CO on fluorinated α-Al2O3(0001) with 5.1 nm⁻² terminal F and 5.1 nm⁻² bridging F, not dissociated, surface concentration 0.73E14 cm-2 by HSE06-D3//r2SCAN+rVV10 (remark: not checked against measurements) → E_ads (negative for stable adsorption) -0.36 eV
alpha-quartz SiO2 [P3221], complex of an arsenic-for-silicon substitution and a gallium-for-silicon substitution, charge -1, spin 1/2, about C1 symmetry, nucleus: As with 4 O at 1.69 to 1.88 Å, part of the defect and with the most spin by r2SCAN on HSE06 geometries (remark: this charge is never the stable one; the isotropic part lacks core polarization; in a test radical the isotropic part was over 25% off the all-electron value) → ⁷⁵As isotropic hyperfine coupling constant a_iso 3936 MHz, ⁷⁵As dipolar hyperfine coupling A_dip (A∥ = A_iso + 2A_dip) 85.9 MHz
clean (-111) face of HfO2 in the monoclinic phase, C atom (in C2H6N; bonded to 3 H and N; one of 4 alike) of the adsorbed product of the step Hf(NMe2)3* → Hf(NMe2)2* + NMe2* (earlier: Hf(NMe2)4 dissociates at its bond to NMe2), at a coverage of 0.76/nm² by r2SCAN ΔSCF on r2SCAN+rVV10 geometries (remark: not checked against measurements; the product may have lower forms) → core-level C 1s binding-energy shift relative to C bonded to 3 H and N in gaseous Hf(NMe2)4, a mean over 8 such atoms -0.75 eV, initial-state contribution to the C 1s core-level binding-energy shift relative to C bonded to 3 H and N in gaseous Hf(NMe2)4, averaged over 8 such atoms 0.46 eV, final-state part of the C 1s binding-energy shift vs. the mean of 8 C atoms bonded to 3 H and N in gas-phase Hf(NMe2)4 -1.21 eV
Si(001)-(2×1):H surface (termination intact outside the sites involved), band of the bend of CH bonded to C and Si (the lower in wavenumber of 2 such; one mode per cell) at the reacting site after the step C2H2(g) → C2H2* (at the two atoms of one dimer (bare Si and bare Si)), computational cell 2.4 nm² in area by r2SCAN+rVV10 (remark: not checked against measurements; the product may have lower forms) → IR intensity per cell with the field normal to the surface 0.0 km/mol